First-principles data

Q: What does optPBE-vdW give for CaMg$_2$Rh(0 1 0) (No. 62) (film thickness 3.9 Å)?
A: The work function is 3.3 eV.